Calculated properties

tetragonal U<sub>2</sub>Co<sub>2</sub>Sn (P4/mbm, #127) / r2SCAN / calculated electronic band gap: 0.00 eV
GaAsO4 (C2221) / HSE06 / calculated electronic band gap: 5.40 eV
tetragonal Mg<sub>5</sub>Si<sub>2</sub>Te (P4/nmm, #129) / HSE06 / calculated electronic band gap: 0.93 eV
tetragonal CsLaF<sub>4</sub> (P4/mmm, #123) / r²SCANh / calculated electronic band gap: 7.70 eV